Calculated properties

HSE06 ΔSCF predicts that an O atom (bonded to 1 Zn at 1.93 Å and 2 Hf at 2.02 to 2.15 Å; 3.5 Å from the defect's centre; 1.9 Å into the amorphous HfO2 from the interface) at an O vacancy (charge 0; 1.1 Å into the amorphous HfO2 from the interface) in a stack of amorphous InGa₃Zn₂O₈ capped with amorphous HfO₂ (remark: atoms' shifts narrowly missed their lab check; one small model of the interface) has a ΔBE (O 1s, same atom, with defect minus without) of -0.11 eV.
HSE06 ΔSCF on r²SCAN geometries predicts that an O atom (of a hydroxyl; neighbours In at 2.20 Å (which has 6 O), In at 2.24 Å (5 O), In at 2.26 Å (5 O); H at 0.980 Å; 0.98 Å from the defect) at interstitial H (charge +1; as a hydroxyl; nearest metals Zn at 2.5 Å, Ga at 2.6 Å, In at 2.6 Å, In at 2.7 Å and In at 2.7 Å) in In-Ga-Zn oxide (amorphous, 2:3:1 metal atomic ratio) (remark: a learned potential made the glass; without the cell's charged background, about 0.2 eV higher per unit of positive charge) has an O 1s core-level binding energy shift relative to the O average in the defect-free film of 1.42 eV.
PBEsol ΔSCF on r²SCAN geometries predicts that the H interstitial neighboring Hf on the Ga site in β-Ga₂O₃ in C2/m (charge 0, on the Ga site with 6 O at 1.94 to 2.07 Å, atom: O with 3 Ga at 1.87 to 1.88 Å, 2.3 Å from the defect) (remark: such values missed their lab check) has an oxygen 1s core-electron binding energy minus its value at the same site in the defect-free lattice of -0.44 eV and an O 1s core-level binding energy shift relative to the average over O sites in the perfect crystal of -0.33 eV.
r²SCAN ΔSCF on HSE06 geometries predicts that an O atom (bonded to 2 Si at 1.59 to 1.72 Å with an angle of 133°; 2.3 Å from the defect's centre; 1.2 Å into the amorphous SiO2 from the interface) at interstitial H (charge -1; 0.1 Å into the Si0.75Ge0.25 from the interface) in a stack of SiO2 on Si0.75Ge0.25(110) strained to Si (remark: atoms' shifts narrowly missed their lab check; one small model of the interface) has a ΔBE(O 1s) vs. the interior mean of defect-free amorphous SiO₂ of -2.30 eV.
PBEsol ΔSCF on HSE06+D3(BJ) geometries predicts that an O atom (bonded to 1 H at 0.96 Å and 2 Hf at 2.07 to 2.19 Å; 2.6 Å from the defect's centre; 1.6 Å into the amorphous HfO2 from the interface) at interstitial H (charge -1; 1.2 Å into the amorphous HfO2 from the interface) in a stack of a-HfO₂/ML-WSe₂ (remark: atoms' shifts narrowly missed their lab check; one small model of the interface) has a ΔBE (O 1s, same atom, with defect minus without) of -0.48 eV, an initial-state part of the defect-induced O 1s BE shift (same atom, with vs. without the defect) of -0.57 eV and an O 1s chemical shift due to final-state effects, relative to the same atom in the defect-free system of 0.09 eV.
PBEsol ΔSCF on r²SCAN geometries predicts that Zr on Hf's site next to Zr on Hf's site in monoclinic HfO2 in P21/c (charge 0, atom: O with 2 Zr at 2.15 to 2.25 Å and 2 Hf at 2.16 to 2.23 Å, 2.2 Å from the defect) (remark: such values missed their lab check) has an oxygen 1s core-electron binding energy minus its value at the same site in the defect-free lattice of -0.02 eV and an O 1s core-level binding energy shift relative to the average over O sites in the perfect crystal of 0.22 eV.
RPBE ΔSCF on r²SCAN+rVV10 geometries gives an O atom (in Cl2MoO; bonded to Mo) of the adsorbed product of the step MoO2Cl2 → MoOCl2* + O* on bare Cu(111) slab (adsorbate coverage of 1.14 per nm²) (remark: not checked against measurements; not fully relaxed in its magnetic state; the product may have lower forms) an O 1s binding energy shift relative to O bonded to Mo in gas-phase MoO₂Cl₂ (work function of the adsorbate-free surface added) of -3.21 eV.
r²SCAN ΔSCF on HSE06 geometries gives an O atom (bonded to 3 Al at 1.76 to 1.87 Å; 4.9 Å into the amorphous Al2O3 from the interface) in a stack of orthorhombic HfO₂(100)/amorphous Al₂O₃ stack (remark: atoms' shifts narrowly missed their lab check; one small model of the interface) an O 1s binding energy shift relative to the average inside the amorphous Al₂O₃ of -0.49 eV.
HSE06 ΔSCF on r²SCAN geometries predicts that an O atom (of a hydroxyl; neighbours Zn at 1.99 Å (which has 4 O), Zn at 1.99 Å (4 O), In at 2.49 Å (4 O); H at 0.971 Å; 0.97 Å from the defect) at interstitial H (charge -1; as a hydroxyl; nearest metals Zn at 2.4 Å, Zn at 2.4 Å, In at 2.6 Å, In at 2.7 Å and Ga at 3.1 Å) in amorphous In-Ga-Zn oxide (In:Ga:Zn = 5:1:6) (remark: a learned potential made the glass; it may ionize in a larger cell; metals trap two of the electrons, and in HSE06 such forms are almost never as stable as charge +1; without the cell's charged background, about 0.2 eV higher per unit of positive charge) has an O 1s core-level binding energy shift relative to the O average in the defect-free film of 1.52 eV.
LAK ΔSCF on r²SCAN geometries predicts that an O atom (of a hydroxyl; neighbours Ga at 1.99 Å (which has 5 O), Zn at 2.25 Å (4 O), In at 2.28 Å (6 O); H at 1.003 Å; 1.0 Å from the defect) at interstitial H (charge +1; as a hydroxyl; nearest metals Zn at 2.3 Å, In at 2.4 Å, Ga at 2.6 Å, In at 2.6 Å and Ga at 2.8 Å) in amorphous In-Ga-Zn oxide (In:Ga:Zn = 1:2:1) (remark: a learned potential made the glass; without the cell's charged background, about 0.2 eV higher per unit of positive charge) has an O 1s core-level binding energy shift relative to the O average in the defect-free film of 1.09 eV.
r²SCAN ΔSCF predicts that the O atom (of those within 4 Å) whose 1s level changes most at an O vacancy (charge +2) in In-Ga-Zn oxide (amorphous, 3:2:1 metal atomic ratio) (remark: not checked against measurements; a learned potential made the glass; without the cell's charged background, about 0.2 eV higher per unit of positive charge; some sites aren't minima in HSE06; some sites include a lasting rearrangement of the glass) has an O 1s core-level binding energy shift relative to the O average in the defect-free film, averaged over the 4 sites bonded to 3 In and 1 Ga of 0.37 eV, a mean O 1s core-level binding-energy shift over the 3 sites bonded to 4 In (relative to the O mean in the defect-free film) of 0.09 eV, an O 1s core-level binding energy shift relative to the O average in the defect-free film, averaged over the 3 sites bonded to 1 In and 2 Ga of 0.76 eV, an O 1s BE shift vs. the defect-free film's O mean (average of the 5 sites with 1 In, 1 Ga, and 1 Zn nearest neighbors) of 0.29 eV and an O 1s BE shift vs. the defect-free film's O mean (average of the 3 sites with 1 In, 1 Ga, and 2 Zn nearest neighbors) of 0.60 eV.
LAK ΔSCF on r²SCAN geometries predicts that an O atom (neighbours Ga at 1.81 Å (which has 4 O), Zn at 1.86 Å (4 O), Zn at 1.93 Å (4 O)) in In-Ga-Zn oxide (amorphous, 1:1:4 metal atomic ratio) (defect-free, melt-quenched sample 6) (remark: not checked against measurements; a learned potential made the glass) has an O 1s core-level binding energy shift relative to the O average in the defect-free film of 0.16 eV.
r²SCAN ΔSCF predicts that an O atom (of a hydroxyl; neighbours In at 2.11 Å (which has 5 O), In at 2.17 Å (5 O); H at 0.974 Å; 0.97 Å from the defect) at interstitial H (charge -1; as a hydroxyl; nearest metals Ga at 2.5 Å, In at 2.7 Å, In at 2.8 Å, In at 3.2 Å and Ga at 3.2 Å) in In-Ga-Zn oxide (amorphous, 1:4:1 metal atomic ratio) (remark: a learned potential made the glass; metals trap two of the electrons, and in HSE06 such forms are almost never as stable as charge +1; without the cell's charged background, about 0.2 eV higher per unit of positive charge) has an O 1s core-level binding energy shift relative to the O average in the defect-free film of 0.62 eV.
r²SCAN ΔSCF on r²SCAN+rVV10 geometries predicts that an O atom (in C3H8O3V; bonded to V; accepting an H bond from O) of the adsorbed product of the step O-VO(OiPr)2* + H2O → O-VO(OH)(OiPr)* + iPrOH (earlier: VO(OiPr)3 binds at O-H and loses OiPr as iPrOH) on α-cristobalite SiO₂(101) surface with 4.9 single silanol groups per nm² (adsorbate coverage of 0.61 per nm²) (remark: not checked against measurements; the product may have lower forms) has a core-level O 1s binding-energy shift (relative to O bonded to V in gaseous VO(OiPr)3) of 0.51 eV, an initial-state part of the O 1s shift (relative to O bonded to V in gaseous VO(OiPr)3) of 0.99 eV and a final-state (screening) part of the O 1s shift (relative to O bonded to V in gaseous VO(OiPr)3) of -0.48 eV.
r²SCAN ΔSCF gives an O atom (neighbours Zn at 2.01 Å (which has 4 O), Zn at 2.01 Å (5 O), In at 2.14 Å (6 O), In at 2.22 Å (6 O); 3.49 Å from the defect) at an O vacancy holding one H (charge +1; as H on metal; the missing O was bonded to 2 In and 2 Zn; nearest metals Zn at 1.9 Å, In at 2.1 Å, In at 2.2 Å, Zn at 2.7 Å and Zn at 3.4 Å) in In-Zn-O in the amorphous phase (In:Zn at. ratio 1:2) (remark: not checked against measurements; a learned potential made the glass; includes a lasting rearrangement of the glass; without the cell's charged background, about 0.2 eV higher per unit of positive charge) an O 1s core-level binding energy shift relative to the O average in the defect-free film of -0.24 eV.
r²SCAN ΔSCF gives an O atom (neighbours Zn at 1.97 Å (which has 4 O), In at 2.07 Å (6 O), In at 2.14 Å (5 O); 2.97 Å from the defect) at interstitial H (charge -1; as H on metal; nearest metals In at 1.8 Å, In at 1.9 Å, In at 3.0 Å, In at 3.5 Å and Zn at 3.6 Å) in In-Zn-O in the amorphous phase (In:Zn at. ratio 5:1) (remark: not checked against measurements; a learned potential made the glass; usually not the lowest form at this charge; without the cell's charged background, about 0.2 eV higher per unit of positive charge) an O 1s core-level binding energy shift relative to the O average in the defect-free film of -0.13 eV.
PBEsol ΔSCF on r²SCAN+rVV10 geometries gives an O atom (in C3NiO3; bonded to C; one of 3 alike) of the adsorbed product of the step Ni(CO)4 → Ni(CO)3* + CO on hydroxyl-terminated α-Al₂O₃(0001) at a bridging OH coverage of 15.3 nm⁻² (adsorbate coverage of 0.73 per nm²) (remark: not checked against measurements; the product may have lower forms; less sure, as electrons probably drifted into a level that the hole pulls down) a chemical shift ΔEb of the oxygen 1s binding energy relative to oxygen bonded to carbon in Ni(CO)₄ vapour of -2.17 eV.
LAK ΔSCF on r²SCAN geometries predicts that an O atom (neighbours Ga at 1.92 Å (which has 4 O), In at 2.23 Å (6 O), In at 2.27 Å (5 O), In at 2.40 Å (6 O); 2.77 Å from the defect) at an O vacancy holding one H (charge +1; as H on metal; the missing O was bonded to 1 In and 2 Ga; nearest metals Ga at 1.9 Å, Ga at 2.5 Å, In at 2.6 Å, In at 2.9 Å and Ga at 3.6 Å) in amorphous In-Ga oxide (In:Ga = 2:1) (remark: not checked against measurements; a learned potential made the glass; without the cell's charged background, about 0.2 eV higher per unit of positive charge) has an O 1s core-level binding energy shift relative to the O average in the defect-free film of 0.69 eV.
HSE06 ΔSCF gives an O atom (bonded to 4 Zr at 2.08 to 2.36 Å; 2.3 Å from the defect's centre; 5.9 Å into the amorphous ZrO2 from the interface) at an O vacancy (charge 0; 5.6 Å into the amorphous ZrO2 from the interface) in a stack of amorphous Al₂O₃ capped with amorphous ZrO₂ (remark: atoms' shifts narrowly missed their lab check; one small model of the interface) a ΔBE (O 1s, same atom, with defect minus without) of 0.04 eV.
r²SCAN ΔSCF on r²SCAN+rVV10 geometries gives an O atom (in C2H7O3Sn; bonded to C and Sn, and to In of the surface) of the adsorbed product of the step O-Sn(OMe)3* + H2O → O-Sn(OH)(OMe)2* + MeOH (earlier: Sn(OMe)4 monomer binds at O-H and loses OMe as MeOH) on a-InGaZnO₄ (6.9 OH/nm²) (adsorbate coverage of 0.86 per nm²) (remark: not checked against measurements; one small patch, and a learned potential made the glass; the surface is metastable, as it has a lower form; the product may have lower forms) a core-level O 1s binding-energy shift (relative to O bonded to C and Sn in gaseous Sn(OMe)4) of -0.81 eV, an initial-state part of the O 1s shift (relative to O bonded to C and Sn in gaseous Sn(OMe)4) of 0.38 eV and a final-state (screening) part of the O 1s shift (relative to O bonded to C and Sn in gaseous Sn(OMe)4) of -1.19 eV.
HSE06 ΔSCF on r²SCAN geometries predicts that an O atom (of a hydroxyl; neighbours Ga at 1.90 Å (which has 3 O), Zn at 1.95 Å (4 O); H at 0.988 Å; 0.99 Å from the defect) at interstitial H (charge -1; as a hydroxyl; nearest metals Ga at 2.3 Å, Zn at 2.5 Å, Ga at 2.7 Å, Zn at 2.8 Å and Ga at 2.9 Å) in amorphous Ga-Zn oxide (Ga:Zn = 2:1) (remark: a learned potential made the glass; metals trap two of the electrons; without the cell's charged background, about 0.2 eV higher per unit of positive charge) has an O 1s core-level binding energy shift relative to the O average in the defect-free film of 0.49 eV.
HSE06 ΔSCF gives an O atom (bonded to 1 H at 0.97 Å and 2 In at 2.09 to 2.13 Å; bonded to the added H; 0.9 Å into the amorphous InGaZnO4 from the interface) at a Ga vacancy with added 2 H (charge +1; 2.1 Å into the amorphous InGaZnO4 from the interface) in a stack of amorphous InGaZnO₄ capped with amorphous SiO₂ (remark: atoms' shifts narrowly missed their lab check; one small model of the interface; includes a wider rearrangement of the stack; an unsure alignment; atoms move off their sites) a ΔBE (O 1s, same atom, with defect minus without) of 1.68 eV.
r²SCAN ΔSCF on HSE06 geometries gives an O atom (bonded to 2 Hf at 1.89 to 2.01 Å with an angle of 116°; 2.7 Å from the defect's centre; 0.3 Å into the monoclinic HfO2 from the interface) at interstitial H (charge -1; 0.4 Å into the monoclinic HfO2 from the interface) in a stack of monoclinic-phase (001) HfO₂ on top of a-SiO₂ (remark: atoms' shifts narrowly missed their lab check; one small model of the interface) an EB(O 1s) − mean EB(O 1s, interior of defect-free monoclinic HfO₂) of -1.20 eV.
HSE06 ΔSCF gives an O atom (bonded to 2 Al at 1.85 to 1.93 Å and 2 Ga at 2.09 to 2.23 Å; 2.7 Å from the defect's centre; 1.2 Å into the amorphous Al2O3 from the interface) at interstitial H (charge +1; 0.1 Å into the amorphous Al2O3 from the interface) in a stack of amorphous Al₂O₃ on (2̄01) β-Ga₂O₃ (remark: atoms' shifts narrowly missed their lab check; one small model of the interface; the glass has partly ordered; includes this model's interface dipole) a core-level O 1s binding-energy shift relative to the mean line inside the β-Ga₂O₃ without the defect of 0.99 eV.
HSE06 ΔSCF on r²SCAN geometries gives an O atom (neighbours Zn at 1.95 Å (which has 3 O), In at 2.10 Å (5 O), In at 2.28 Å (6 O), In at 2.32 Å (5 O); 2.02 Å from the defect) at an O vacancy holding one H (charge +1; as H on metal; the missing O was bonded to 2 In and 2 Zn; nearest metals Zn at 1.9 Å, Zn at 2.0 Å, In at 2.2 Å, In at 2.4 Å and Ga at 3.3 Å) in In-Ga-Zn oxide (amorphous, 5:1:3 metal atomic ratio) (remark: not checked against measurements; a learned potential made the glass; without the cell's charged background, about 0.2 eV higher per unit of positive charge) an O 1s core-level binding energy shift relative to the O average in the defect-free film of -0.04 eV.
r²SCAN ΔSCF on r²SCAN+rVV10 geometries gives an O atom (in CH4AlO; bonded to H and Al, and to La of the surface; accepting 2 H bonds from O) of the adsorbed product of the step O-AlMe2* + H2O → O-AlMe(OH)* + CH4 (earlier: AlMe3 monomer binds at O-H and loses Me as CH4) on La₂O₃(0001) (hexagonal, hydroxylated, 10.0 OH/nm²) (adsorbate coverage of 0.83 per nm²) (remark: not checked against measurements; one of several forms of this termination; the surface is metastable, as it has a lower form; the product may have lower forms; a little less sure, as it converged slowly) an O 1s binding energy shift relative to O bonded to 2 H in gas-phase H₂O of -3.98 eV and a final-state component ΔE_final of the O 1s shift from O bonded to 2 H in H₂O gas of -2.67 eV.
LAK ΔSCF on r²SCAN geometries predicts that an O atom (bonded to 3 Hf at 1.99 to 2.19 Å; 2.2 Å from the defect's centre; 3.6 Å into the amorphous HfO2 from the electrode's outer plane) at interstitial F (1.7 Å into the amorphous HfO2 from the electrode's outer plane) in a stack of TiN(001)/a-HfO₂/TiN(001) MIM structure (remark: atoms' shifts narrowly missed their lab check; one small model of the interface; the stack has a lower, rebuilt form; includes a wider rearrangement of the stack; atoms move off their sites; the shift's zero is unsure by a few tenths of an eV) has an O 1s core-level shift relative to the mean binding energy 3 to 5.5 Å from the metal in defect-free amorphous HfO₂ of -0.42 eV.
r²SCAN ΔSCF gives an O atom (of a hydroxyl; neighbours Ga at 1.82 Å (which has 4 O), Ga at 2.05 Å (6 O); H at 0.980 Å; 0.98 Å from the defect) at interstitial H (charge -1; as a hydroxyl; nearest metals Ga at 2.3 Å, Ga at 2.6 Å, In at 2.7 Å, Ga at 2.8 Å and Ga at 3.1 Å) in In-Ga-O in the amorphous phase (In:Ga at. ratio 1:5) (remark: a learned potential made the glass; metals trap two of the electrons, and in HSE06 such forms are almost never as stable as charge +1; without the cell's charged background, about 0.2 eV higher per unit of positive charge) an O 1s core-level binding energy shift relative to the O average in the defect-free film of 1.67 eV.
r²SCAN ΔSCF on HSE06 geometries gives an added O atom (bonded to 2 Si at 1.62 Å with an angle of 136°; 0.3 Å into the Si from the interface) at interstitial O (charge 0; 0.3 Å into the Si from the interface) in a stack of SiO₂ layer on the (110) surface of silicon (remark: atoms' shifts narrowly missed their lab check; one small model of the interface; includes this model's interface dipole) a ΔBE(O 1s) vs. the interior mean of defect-free amorphous SiO₂ of -1.21 eV.
HSE06 ΔSCF on r²SCAN+rVV10 geometries gives an O atom (bonded to C; one of 3 alike) of intact adsorbed dicobalt hexacarbonyl tert-butylacetylene on bare, unpassivated (1̄11) surface of the monoclinic polymorph of ZrO₂ (adsorbate coverage of 0.75 per nm²) (remark: not checked against measurements; at best metastable, as a reacted form is lower; less sure, as electrons probably drifted into a level that the hole pulls down) a core-level O 1s binding-energy shift (relative to O bonded to C in gaseous CCTBA) of -1.34 eV.
LAK ΔSCF on r²SCAN geometries gives an O atom (bonded to 2 Si at 1.64 to 1.66 Å with an angle of 123°; 2.8 Å from the defect's centre; 3.2 Å into the amorphous SiO2 from the electrode's outer plane) at N on O's site (1.5 Å outside the electrode's outer plane) in a stack of sandwich of non-crystalline SiO₂ between molybdenum (110) slabs enriched in oxygen by 1.8 atoms per nm² (remark: atoms' shifts narrowly missed their lab check; one small model of the interface; the stack has a lower, rebuilt form; the shift's zero is unsure by a few tenths of an eV) an O 1s core-level shift relative to the mean binding energy 3 to 5.5 Å from the metal in defect-free amorphous SiO₂ of -0.54 eV.
PBEsol ΔSCF on r²SCAN geometries predicts that an O atom (bonded to 2 Hf at 2.02 to 2.05 Å and 1 Y at 2.27 Å; bonded to the added Y; 4.8 Å into the monoclinic HfO2(001) from the electrode's outer plane) at Y on Hf's site (2.9 Å into the monoclinic HfO2(001) from the electrode's outer plane) in a stack of monoclinic HfO₂(001) slab confined between the (001) faces of two Ti₃AlC electrodes (remark: atoms' shifts narrowly missed their lab check; one small model of the interface; the stack's own moments are left out; the shift's zero is unsure by a few tenths of an eV) has a ΔEB(O 1s) with respect to the mean EB 3 to 5.5 Å from the metal in monoclinic HfO₂(001) without the defect of -0.53 eV, an initial-state contribution to the O 1s core-level shift relative to the average line 3 to 5.5 Å from the metal in defect-free monoclinic HfO₂(001) of -0.58 eV and a final-state contribution to the O 1s core-level shift relative to the average line 3 to 5.5 Å from the metal in defect-free monoclinic HfO₂(001) of 0.05 eV.